CsAgRuBrCl5 (P1) by PET-OMat-S (machine-learned potential) => arithmetic mean of the Voigt and Reuss shear moduli 3.11 GPa, E_VRH 8.49 GPa, highest zone-center phonon frequency of the computed cell 305.3 cm⁻¹, ΔH_mix relative to CsAgRuCl₆ (P312) and CsAgRuBr₆ (P312) -0.986 meV per atom, Hill-averaged Poisson ratio 0.364, longitudinal sound velocity vl (polycrystalline) 2.132 km/s
ζ-V₄C₃(112̄0), film 7.2 angstroms in thickness by HSE => workfunction 3.8 eV
IrRhZnSn, (110) thin film, ca. 9 Å thick, outermost iridium exchanged for platinum by r²SCAN => N(E) within ~0.2 eV of EF 0.294 states/eV per atom
InTe (Fm3̄m), Ta atom occupying an In lattice site, 1 in every 16 substituted by GGA-PBEsol => N(E) within ~0.4 eV of EF 0.429 states/eV per atom
Ge9Si5 (Cm) by r²SCAN => calculated largest energy gap near the Fermi level 0.708 eV, calculated electronic gap between occupied and empty levels 0.708 eV
ZrV₃C₄ (R3̄m), B atom occupying a C lattice site (next to 6 V), 1 in every 16 substituted by HSE => N(E) within ~0.4 eV of EF 0.274 states/eV per atom
CsPbTlBr₆(112̄0) (P312), film 15.1 angstroms in thickness by r²SCAN => ionization potential 6.9 eV
Y₂ZrSb₃(110) (I4/mmm), film 12.0 angstroms in thickness by HSE (remark: doubtful: it includes the strain energy of another functional's geometry) => specific surface energy 0.5 J m⁻²
Au₅Ag₄Al(110) (P4/mmm), film 6.2 angstroms in thickness by r²SCAN => workfunction 4.6 eV
Ba5CaMg4 (P4/mmm), (101) surface, 8.4 Å film by HSE (remark: doubtful) => N(E) within ~0.2 eV of EF 1.034 states/eV per atom
MgNi₄As₂(001) (P4₂/mnm), film 7.3 angstroms in thickness by HSE => workfunction 4.8 eV
Cu3Si (P63/mmc), (0001) surface, 8.1 Å film by HSE (remark: doubtful: it includes the strain energy of another functional's geometry) => specific surface energy 1.1 J m⁻²